First-principles data

compound & case & theory & remark & infrared intensity (per cell, summed over both in-plane directions) [km/mol] \\
\hline
hydroxylated α-cristobalite SiO₂(101) (single silanols, 4.9 OH/nm²) & band of the O-H stretch of OH bonded to Hf (the higher in wavenumber of 2 such; one mode per cell) at the reacting site after the step Hf-O-H* + SiH(NMe2)3 → Hf-O-SiH(NMe2)2* + HNMe2 (earlier: HfCl4 binds at O-H and loses Cl as HCl, then H2O replaces the grafted group's Cl with OH, releasing HCl (three times)), 1.6 nm² cell & DFT-PBEsol & not checked against measurements; the product may have lower forms; rough, from few k-points & 180 \\